At the r²SCAN+rVV10 level, Sc7Au2Te2 (Imm2, orthorhombic) shows a magnetization M of 0.00 μ_B/atom.
According to r2SCAN meta-GGA, rock-salt hafnium carbide (Fm-3m, cubic) has a crystal density of 12.66 g cm⁻³, an atomisation energy per atom of 8.07 eV/atom and a D(E_F) of 0.115 per eV per atom. Measurements on it find a density of 12.7 g/cm³ (ceramic, 298 K) and a cohesive energy of 7.985 eV per atom (NaCl-type).
According to r²SCAN+rVV10, TiTaSe4 (P2/m, monoclinic) has a depth of the highest occupied state below the vacuum level in an isolated layer of 5.07 eV, a vacuum potential step across an isolated monolayer of 0.00 eV, a calculated band gap shift of the free-standing single layer relative to the bulk of 0.00 eV, a 2D magnetization M_2D of a freestanding layer of 0 μB per nm² and an E_exf of 22.7 meV Å⁻².
According to r2SCAN meta-GGA, Th3IrTe2 (10-1) (C2/m, monoclinic) has an E_ad (intact H2O, r2SCAN) of -1.04 eV.
According to r2SCAN meta-GGA, Ti2GaC MAX phase has a specific surface energy of the easiest face in its most favourable termination of 1.78 J m⁻² and an electron work function for the energetically most favorable surface orientation and termination of 4.49 eV.
At the a hydrogen-like model (on r²SCAN+rVV10's band mass) level, a F interstitial (F_i) in In5SnSb3Te (P1, triclinic) (remark: a hydrogen-like estimate) shows a HSE06 donor charge transition level below the conduction band minimum of 0.00 eV and a deepest defect energy level above the VBM or below the CBM, whichever is closer (DFT-HSE06) of 0.00 eV.
According to r²SCAN+rVV10, Ag2CdSiS4 (I-4) has a ΔH_f of -0.56 eV/atom.
According to r²SCAN+rVV10, YRhO3 (010) (Pnma, orthorhombic) (remark: may be polar) has a specific surface energy of 2.39 J m⁻².